Simulation summary

formula, space group, method, result
9R Cu, -, r2SCAN+rVV10, basal-plane resistivity scaling figure of merit (ρ0λ) 6.671 10⁻¹⁶ Ω m²; ρλ along the c-axis 7.036 10⁻¹⁶ Ω m²; ΔE vs. FCC 4.08 meV atom⁻¹
BaNi3Zn2, "P6/mmm, No. 191", DFT (PBEsol), basal-plane resistivity scaling figure of merit (ρ0λ) 25.77 10⁻¹⁶ Ω m²; ρλ along the c-axis 7.991 10⁻¹⁶ Ω m²; VRH Poisson's ratio 0.289; aggregate compressional wave velocity VP 4.614 km s⁻¹; polycrystalline shear wave velocity 2.511 km s⁻¹; Debye characteristic temperature from elastic data 332.9 K